Simulation summary

clean TiN(100) surface, reaction [C5H4N]* + Ru(chd)(CO)3 → [C5H4N]Ru(chd)(CO)2* + CO (Ru(chd)(CO)3 = tricarbonyl(1,3-cyclohexadiene)ruthenium) at a full inhibitor layer of pyridine (bound by pyridine → C5H4N* + ½ H2; 4.5 per nm²), less one molecule per cell,, supercell area of 1.78 nm²; optB88-vdW//r²SCAN+rVV10 (remark: not checked against measurements; a spectator ligand has slipped on or left its metal; from a constrained structure, not a true saddle; other bonds change too); transition-state energy (relative to the separated reactants) 1.91 eV; activation barrier (from the adsorbed state) 2.58 eV